Simulation summary

At the HSE06 level, CaSiTeO6 in P312 shows a computed smallest direct band-gap energy Eg,dir of 5.91 eV, a mass density of 4.55 g/cm^3 and a ΔE vs. competing phases of 14 meV/atom.